Relaxed structures from a DFT study of O on P's site at the P core of the 30° Shockley partial in InP (F-43m)

They can include metastable forms and reference structures, such as a clean host or a free molecule. Learned potentials proposed many of the starting structures, and made any amorphous part.

The defect in the dipole's cell (In288OP287, charge +1), relaxed in r2SCAN:
576
Lattice="22.3452 -20.4671 0.9988 21.172 20.4671 -0.9253 0 0 16.707" pbc="T T T"
P 13.013 9.78 -0.4
P 27.521 9.796 -0.251
In 15.436 10.626 -0.279
In 29.914 10.676 -0.347
P 15.467 13.195 -0.261
P 17.886 6.373 -0.226
P 25.145 6.377 -0.187
In 20.303 7.219 -0.188
In 27.543 7.245 -0.24
P 20.286 9.776 -0.207
In 22.699 10.63 -0.2
P 22.71 13.185 -0.165
In 17.895 14.038 -0.18
In 25.119 14.046 -0.198
P 22.805 2.964 -0.1
In 25.203 3.823 -0.115
P 17.966 16.599 -0.094
P 25.151 16.596 -0.114
In 20.397 17.467 -0.067
In 22.932 0.411 0.031
P 13.306 -0.463 0.067
In 13.493 -3.001 0.27
In 27.979 -3.004 0.261
P 30.527 -7.251 0.403
In 11.145 -6.407 0.448
P 11.125 -3.873 0.45
P 32.978 -3.769 0.406
In 32.946 -6.36 0.501
P 8.744 -7.252 0.621
In 6.368 -2.967 0.772
In 35.42 -2.937 0.839
P 6.518 -0.428 0.915
In 4.159 0.434 0.952
P 42.942 -0.439 1.08
In 40.55 0.427 1.137
P 35.589 -0.387 1.22
P 4.441 2.978 1.244
In 6.92 3.735 1.318
P 6.944 6.32 1.422
In 35.925 3.91 1.508
P 35.971 6.453 1.548
In 9.366 7.178 1.62
P 11.888 2.917 1.744
P 33.521 3.133 1.698
In 31.136 7.32 1.718
P 31.129 9.858 1.73
In 11.796 10.649 1.671
P 9.766 -0.543 1.752
P 14.246 6.374 1.77
P 28.761 6.398 1.839
P 16.656 9.783 1.819
In 26.309 10.634 1.846
In 14.285 3.811 1.857
In 28.808 3.843 1.923
P 21.52 6.369 1.908
In 16.665 7.221 1.852
In 23.929 7.221 1.903
P 23.903 9.776 1.887
In 19.076 10.629 1.879
P 19.098 13.19 1.91
P 26.305 13.183 1.881
In 21.515 14.046 1.93
P 31.259 -0.462 2.034
P 19.169 2.97 1.954
P 26.421 2.967 1.976
In 21.581 3.813 1.978
P 21.573 16.604 2.018
In 23.99 17.475 1.994
P 24.161 -0.451 2.125
P 16.877 -0.425 2.128
In 12.051 0.368 2.148
In 19.291 0.418 2.111
In 26.55 0.414 2.113
In 21.949 -16.624 2.24
P 19.531 -17.484 2.28
P 22.01 -14.067 2.329
In 24.433 -13.223 2.34
P 19.581 -7.236 2.348
In 21.993 -6.397 2.338
P 21.922 -3.842 2.26
In 17.072 -2.973 2.278
In 24.332 -3.003 2.278
In 33.499 0.667 2.332
In 17.208 -13.179 2.389
P 24.448 -10.663 2.372
P 17.202 -10.63 2.414
In 19.614 -9.79 2.369
In 26.872 -9.832 2.422
P 26.856 -7.267 2.39
In 14.739 -6.377 2.427
P 29.227 -3.856 2.373
P 14.678 -3.827 2.376
In 31.64 -2.973 2.42
In 12.361 -9.755 2.542
In 29.274 -6.419 2.47
In 9.9 -2.937 2.517
P 31.73 -10.706 2.568
P 12.329 -7.203 2.559
P 34.166 -7.235 2.612
In 7.533 -6.424 2.725
In 36.599 -6.412 2.818
P 7.548 -3.891 2.807
P 36.663 -3.844 2.901
In 39.113 -3.013 3.001
In 7.836 0.396 3.034
P 3.005 -0.433 3.069
In 0.613 0.429 3.128
P 39.361 -0.459 3.211
In 36.979 0.387 3.293
P 8.113 2.933 3.458
P 37.102 2.966 3.548
In 34.771 7.304 3.647
P 10.584 6.304 3.738
In 10.571 3.715 3.759
In 32.376 4.002 3.818
P 32.348 6.525 3.797
In 12.998 7.2 3.838
P 13.009 9.778 3.779
In 29.921 10.669 3.837
In 27.548 7.243 3.931
P 27.523 9.793 3.925
In 15.434 10.625 3.898
P 15.462 13.192 3.915
P 15.526 2.966 3.974
P 30.04 2.971 3.986
In 17.945 3.814 4.032
P 17.887 6.372 3.954
P 25.149 6.376 3.989
In 20.303 7.219 3.991
P 20.285 9.778 3.97
In 22.698 10.632 3.977
P 22.71 13.189 4.013
In 17.889 14.034 4.001
In 25.119 14.05 3.981
P 22.811 2.964 4.074
In 25.208 3.821 4.057
P 17.953 16.596 4.093
P 25.167 16.607 4.07
In 20.378 17.463 4.115
P 27.741 -0.458 4.226
P 20.558 -0.438 4.19
In 15.639 0.416 4.215
In 22.955 0.412 4.201
In 30.123 0.396 4.165
P 23.144 -17.48 4.323
In 25.575 -16.627 4.33
In 20.707 -2.989 4.339
P 13.213 -0.43 4.329
In 18.328 -16.619 4.377
P 25.639 -14.068 4.431
In 20.809 -13.208 4.422
P 23.209 -7.249 4.433
In 18.372 -6.387 4.435
P 25.562 -3.857 4.383
P 18.306 -3.835 4.357
In 27.975 -3.006 4.433
P 18.395 -14.061 4.46
In 28.074 -13.247 4.494
P 28.098 -10.674 4.518
P 20.817 -10.65 4.455
In 16.001 -9.783 4.51
In 23.234 -9.808 4.456
P 15.969 -7.236 4.494
In 25.628 -6.417 4.466
In 13.453 -2.973 4.457
P 13.593 -10.623 4.593
In 30.522 -9.818 4.634
P 30.534 -7.238 4.575
P 32.99 -3.739 4.557
In 11.107 -6.335 4.654
In 32.951 -6.333 4.667
P 11.041 -3.763 4.667
P 8.733 -7.256 4.802
In 6.412 -3.015 4.927
In 35.461 -2.983 4.998
P 6.635 -0.457 5.118
In 33.601 0.662 5.141
In 4.232 0.43 5.168
P 42.907 -0.444 5.27
In 40.527 0.43 5.33
P 35.846 -0.471 5.431
P 4.43 2.985 5.426
In 6.869 3.83 5.506
In 35.964 3.923 5.647
P 6.928 6.389 5.609
P 35.983 6.465 5.718
In 9.365 7.196 5.794
In 11.796 10.659 5.844
P 11.835 2.883 5.929
P 33.58 3.111 5.871
P 14.229 6.353 5.948
In 31.135 7.309 5.902
P 31.131 9.843 5.915
In 14.265 3.785 6.033
In 28.811 3.837 6.049
P 28.759 6.391 6.014
In 16.653 7.21 6.028
P 16.649 9.774 5.997
In 26.307 10.627 6.02
P 19.189 2.973 6.13
P 21.526 6.374 6.084
In 23.933 7.223 6.075
P 23.902 9.776 6.063
In 19.07 10.622 6.056
P 19.092 13.184 6.089
P 26.298 13.176 6.061
In 21.508 14.041 6.107
P 31.496 -0.377 6.246
P 26.423 2.966 6.151
In 21.595 3.82 6.152
P 21.563 16.6 6.195
In 23.976 17.475 6.168
P 16.969 -0.437 6.259
P 24.161 -0.449 6.314
In 19.358 0.422 6.265
In 26.551 0.414 6.301
In 21.942 -16.616 6.415
P 21.926 -3.839 6.441
In 17.097 -2.986 6.438
P 19.525 -17.479 6.451
P 22.01 -14.059 6.505
In 24.431 -13.209 6.518
P 24.452 -10.649 6.548
In 19.619 -9.787 6.547
P 19.583 -7.233 6.528
In 21.996 -6.395 6.517
P 14.71 -3.857 6.504
P 29.26 -3.826 6.539
In 24.337 -3.002 6.457
In 12.091 0.386 6.521
In 17.221 -13.175 6.558
P 17.207 -10.627 6.593
In 26.878 -9.818 6.598
P 26.87 -7.251 6.565
In 14.756 -6.405 6.585
In 29.29 -6.396 6.641
In 31.675 -2.92 6.575
P 31.73 -10.692 6.744
In 12.375 -9.808 6.686
P 12.358 -7.269 6.676
P 34.165 -7.226 6.782
In 7.529 -6.45 6.911
In 9.924 -3.099 6.892
In 36.604 -6.426 7.004
P 7.526 -3.91 7.011
P 36.667 -3.861 7.091
In 39.109 -3.006 7.19
P 2.97 -0.431 7.227
In 0.586 0.434 7.294
In 7.655 0.442 7.294
P 39.367 -0.452 7.435
In 37.009 0.468 7.49
P 8.083 2.961 7.609
P 9.921 -0.63 7.729
P 37.125 3.017 7.721
In 34.772 7.31 7.816
In 32.358 3.945 7.935
P 10.575 6.313 7.912
In 10.559 3.729 7.95
P 32.363 6.48 7.971
In 12.994 7.203 8.013
P 13.007 9.781 7.952
In 29.91 10.643 8.018
P 15.554 2.971 8.14
P 17.894 6.385 8.128
In 27.541 7.231 8.104
P 20.284 9.781 8.148
P 27.514 9.78 8.101
In 15.435 10.621 8.079
P 15.467 13.189 8.101
P 30.014 3.006 8.159
In 17.963 3.832 8.2
In 25.206 3.822 8.228
P 25.143 6.374 8.167
In 20.309 7.225 8.166
In 22.697 10.629 8.154
P 22.7 13.184 8.191
In 17.894 14.036 8.182
In 25.108 14.038 8.159
P 25.13 16.589 8.245
In 30.186 0.461 8.274
P 22.809 2.964 8.254
P 17.962 16.599 8.275
In 20.392 17.467 8.303
P 13.52 -0.489 8.445
P 20.545 -0.433 8.39
P 27.812 -0.444 8.39
In 15.854 0.435 8.365
In 22.947 0.412 8.388
P 23.13 -17.476 8.501
In 25.558 -16.618 8.511
P 18.304 -3.832 8.539
In 20.707 -2.985 8.518
In 18.364 -16.603 8.56
P 25.632 -14.06 8.609
P 18.405 -14.048 8.638
In 20.82 -13.2 8.603
P 20.825 -10.643 8.633
In 23.243 -9.802 8.637
P 23.22 -7.242 8.611
In 18.369 -6.386 8.615
In 25.64 -6.409 8.644
P 25.582 -3.846 8.56
In 13.549 -3.04 8.616
In 27.999 -2.999 8.599
In 28.062 -13.227 8.693
P 28.092 -10.66 8.705
In 15.994 -9.786 8.687
P 15.962 -7.237 8.677
P 32.969 -3.757 8.73
P 13.578 -10.613 8.784
In 30.519 -9.818 8.814
P 30.528 -7.238 8.753
In 11.178 -6.564 8.819
In 32.947 -6.353 8.844
P 11.228 -4.054 8.817
P 8.742 -7.289 8.977
In 6.351 -3.011 9.106
In 35.42 -3.02 9.162
P 6.395 -0.455 9.296
In 4.064 0.457 9.374
P 35.724 -0.452 9.531
P 42.951 -0.441 9.482
In 40.564 0.431 9.532
P 4.407 2.995 9.606
In 6.864 3.812 9.693
In 35.995 3.943 9.823
P 6.924 6.373 9.794
In 33.557 0.679 9.935
P 35.979 6.474 9.894
P 9.974 -0.643 9.972
P 33.572 3.16 10.049
In 9.362 7.186 9.978
In 11.795 10.648 10.024
P 11.891 2.914 10.073
P 14.245 6.376 10.119
In 31.145 7.296 10.071
P 31.134 9.835 10.095
In 14.297 3.815 10.195
In 28.793 3.856 10.236
P 28.759 6.404 10.193
In 16.666 7.222 10.207
P 16.656 9.784 10.179
P 23.905 9.781 10.24
In 19.076 10.628 10.236
In 26.31 10.635 10.196
P 26.311 13.185 10.23
P 19.18 2.974 10.31
P 26.418 2.968 10.326
In 21.588 3.822 10.329
P 21.523 6.376 10.262
In 23.93 7.228 10.253
P 19.099 13.189 10.271
In 21.517 14.044 10.291
P 31.392 -0.433 10.45
In 12.249 0.395 10.446
P 21.577 16.602 10.382
In 23.993 17.475 10.363
P 16.952 -0.431 10.514
P 24.185 -0.444 10.482
In 19.346 0.424 10.48
In 26.58 0.418 10.459
P 19.536 -17.477 10.642
In 21.954 -16.617 10.608
P 21.932 -3.836 10.616
In 17.112 -2.982 10.632
In 24.344 -2.998 10.631
P 22.013 -14.059 10.69
In 17.224 -13.17 10.736
In 24.436 -13.216 10.708
P 24.452 -10.654 10.732
In 19.62 -9.785 10.722
P 26.866 -7.254 10.75
P 19.587 -7.232 10.703
In 22 -6.392 10.692
P 14.729 -3.861 10.718
P 29.252 -3.833 10.724
P 17.206 -10.624 10.769
In 26.877 -9.823 10.792
In 14.759 -6.41 10.779
In 29.286 -6.406 10.823
In 9.973 -3.103 10.799
In 31.681 -2.996 10.78
P 31.727 -10.699 10.923
In 12.377 -9.808 10.908
P 12.361 -7.266 10.943
P 34.162 -7.234 10.961
In 7.54 -6.427 11.072
P 7.57 -3.886 11.138
In 36.597 -6.422 11.179
In 7.836 0.374 11.244
P 36.647 -3.846 11.263
In 39.097 -3.013 11.362
P 3.009 -0.438 11.502
In 0.619 0.429 11.533
P 39.294 -0.448 11.583
In 36.941 0.484 11.653
P 8.143 2.896 11.746
P 37.107 3.025 11.907
In 34.781 7.293 12.009
In 10.589 3.701 12.11
P 10.586 6.291 12.083
P 13.007 9.772 12.131
In 32.325 3.954 12.158
P 32.363 6.48 12.151
In 12.998 7.192 12.192
In 29.923 10.683 12.19
P 15.522 2.964 12.32
P 29.991 3.007 12.341
P 17.887 6.372 12.307
P 25.147 6.385 12.342
In 20.304 7.221 12.346
In 27.543 7.256 12.283
P 20.291 9.78 12.325
P 27.526 9.806 12.278
In 15.43 10.624 12.258
In 22.704 10.636 12.333
P 15.457 13.195 12.279
In 25.14 14.06 12.336
P 22.808 2.968 12.426
In 17.943 3.814 12.383
In 25.201 3.832 12.404
P 22.727 13.194 12.368
In 17.886 14.035 12.357
P 17.946 16.599 12.449
P 25.21 16.615 12.414
In 30.139 0.471 12.514
In 20.376 17.46 12.475
P 13.247 -0.458 12.641
P 27.783 -0.453 12.574
P 20.567 -0.437 12.568
In 15.665 0.418 12.564
In 22.96 0.417 12.554
P 23.146 -17.478 12.693
In 18.358 -16.601 12.74
In 25.581 -16.633 12.716
P 18.314 -3.837 12.726
P 25.574 -3.847 12.741
In 20.714 -2.989 12.699
P 25.639 -14.073 12.8
P 18.395 -14.046 12.819
In 20.812 -13.199 12.782
P 20.818 -10.641 12.812
In 23.236 -9.801 12.814
P 23.213 -7.242 12.79
In 18.376 -6.389 12.794
In 25.633 -6.409 12.825
In 13.497 -3 12.775
In 27.992 -3.008 12.788
In 28.076 -13.262 12.896
P 28.096 -10.687 12.89
In 16.002 -9.787 12.871
P 15.972 -7.24 12.862
P 30.525 -7.245 12.933
P 32.97 -3.771 12.93
P 13.595 -10.638 12.974
In 30.517 -9.827 12.994
In 32.946 -6.369 13.029
In 11.122 -6.348 13.006
P 11.086 -3.773 12.984
P 8.738 -7.237 13.157
In 6.451 -2.967 13.266
In 35.419 -3.01 13.353
P 6.852 -0.445 13.489
In 4.397 0.396 13.542
P 42.867 -0.445 13.639
P 35.691 -0.439 13.72
In 40.486 0.436 13.697
P 4.481 2.959 13.783
In 6.953 3.701 13.888
In 35.983 3.939 14.031
P 6.957 6.294 13.975
P 35.974 6.471 14.092
In 9.37 7.175 14.148
In 33.533 0.681 14.245
P 33.558 3.165 14.247
In 31.138 7.31 14.248
In 11.796 10.646 14.201
P 11.797 2.813 14.273
P 14.217 6.318 14.298
P 31.132 9.848 14.261
In 14.231 3.737 14.383
In 28.775 3.865 14.432
P 21.529 6.378 14.438
P 28.754 6.411 14.366
In 16.64 7.191 14.381
In 23.937 7.235 14.431
P 16.646 9.761 14.35
P 23.918 9.791 14.417
In 19.067 10.616 14.409
In 26.324 10.659 14.376
P 19.097 13.179 14.439
P 26.339 13.216 14.414
P 19.182 2.973 14.485
P 26.403 2.969 14.499
In 21.591 3.822 14.507
In 21.516 14.039 14.459
P 21.583 16.598 14.54
In 24.002 17.472 14.511
P 16.93 -0.434 14.638
P 31.361 -0.448 14.635
In 19.329 0.422 14.631
In 26.536 0.417 14.637
P 24.152 -0.45 14.66
In 11.899 0.256 14.73
P 19.52 -17.478 14.819
In 21.943 -16.618 14.782
P 21.924 -3.84 14.801
In 17.084 -2.984 14.797
In 24.334 -3.002 14.813
P 22.005 -14.06 14.864
In 17.218 -13.171 14.923
In 24.427 -13.213 14.881
P 24.448 -10.653 14.905
In 19.615 -9.786 14.905
P 26.863 -7.258 14.924
P 19.581 -7.233 14.889
In 14.752 -6.388 14.945
In 21.993 -6.396 14.874
P 14.691 -3.839 14.876
P 29.244 -3.84 14.908
P 17.203 -10.624 14.957
In 26.875 -9.825 14.963
In 29.283 -6.413 15.005
In 31.673 -3.007 14.98
O 10.016 -0.725 14.979
P 31.73 -10.709 15.096
In 12.369 -9.782 15.057
P 12.348 -7.236 15.055
P 34.162 -7.238 15.144
In 9.967 -2.862 15.126
In 7.568 -6.359 15.267
In 36.592 -6.407 15.36
P 7.591 -3.801 15.363
P 36.637 -3.833 15.456
In 39.09 -3.007 15.541
P 3.01 -0.437 15.541
In 0.621 0.432 15.623
P 39.271 -0.445 15.771
In 8.221 0.194 15.765
In 36.9 0.465 15.896
P 8.215 2.81 15.983
P 37.097 3.014 16.101
In 34.762 7.318 16.197
In 10.604 3.74 16.321
P 10.595 6.317 16.263
P 32.349 6.495 16.323
In 32.318 3.964 16.367
In 13.008 7.203 16.367
P 15.524 2.964 16.496
P 29.98 3.005 16.509
In 17.939 3.816 16.553
P 27.737 -0.456 16.731
P 20.527 -0.434 16.744
In 15.688 0.415 16.698
In 30.094 0.463 16.682
P 23.154 -17.48 16.851
In 18.342 -16.608 16.922
In 25.591 -16.636 16.86
P 25.567 -3.855 16.915
P 18.286 -3.828 16.901
In 20.692 -2.986 16.874
P 18.394 -14.054 16.998
P 25.642 -14.075 16.958
In 28.082 -13.266 17.037
In 20.809 -13.205 16.96
P 20.818 -10.648 16.988
In 15.987 -9.773 17.049
In 23.235 -9.807 16.991
P 15.951 -7.223 17.039
P 23.212 -7.249 16.965
In 18.36 -6.381 16.973
In 25.63 -6.415 16.999
P 28.097 -10.691 17.054
P 13.572 -10.601 17.146
In 30.519 -9.832 17.166
